Formula; Symmetry; Theory; Result
IrMn3Sc2; C2/m; r2SCAN; "gain of a non-collinear order over the lowest collinear one 0.0 meV per magnetic atom; gain of a non-collinear order with the crystal held 0.0 meV per magnetic atom; gain of a non-coplanar order over the lowest flat or collinear one 0.0 meV per magnetic atom; gain of the lowest order found, collinear or not, over the try's own 0.0 meV per magnetic atom; net moment per magnetic atom with spins free to turn 0.78 μB; magnetisation with spins free to turn 0.28 T"
Ti3PbC; Cmcm; r2SCAN; bulk modulus 129 GPa
RuY3Ge2; Pnma; PBEsol; "shear modulus 39 GPa; Young's modulus 101 GPa"
MnCo3; Pmmn; r2SCAN+DMFT at 600 K with a fixed double counting, paramagnetic; "paramagnet's gap by DMFT 0.0 eV; largest instantaneous local moment along one axis by DMFT 3.10 μB; lasting local moment by DMFT 2.61 μB"
Be2SrN2; I4/mcm; diffusion Monte Carlo on cohesion (with LDA's fixed nodes, against r2SCAN+rVV10); correction by diffusion Monte Carlo to the cohesive energy -0.28 eV per atom
Sn5Te6; R-3m; rev-vdW-DF2; volume 32 Å³ per atom
Zr3SiO; Cmcm; r2SCAN; magnetic moment 0.0 μB per atom
CdAuAgLa2; Cmmm; r2SCAN; volume 27 Å³ per atom
Na3InZrSiO12P2(10-1); Cc; r2SCAN; surface energy 0.9 J/m²
SrFe4Sb12; Im-3; the calculation of magnetocrystalline anisotropy (cubic symmetry alone, to second order); "self-consistent anisotropy constant K in r2SCAN 0.00 MJ/m³; self-consistent anisotropy energy per magnetic atom in r2SCAN 0.000 meV"
Mn6ZrSi6; P6/mmm; r2SCAN; "largest atomic moment 2.22 μB; magnetisation 0.00 T; size of the spin polarisation at Fermi level 0.00 %; lead of parallel spins over the best other order -21 meV per magnetic atom"
Ir2SrP2(20-21); P3_221; r2SCAN; surface energy 1.2 J/m²
anti-Ruddlesden-Popper Sr4Sb2O(001); I4/mmm; r2SCAN+rVV10; ionization energy 3.5 eV
BaGe7P12; R-3; r2SCAN; "shear modulus 38 GPa; Young's modulus 90 GPa"
CaK2I4; Pbam; r2SCAN; bulk modulus 13 GPa
Ga2Sc6N; Fm-3m; r2SCAN; "density 4.16 g/cm³; energy above competing phases 67 meV/atom; cohesive energy 4.68 eV/atom; states at Fermi level 0.88 per eV per atom"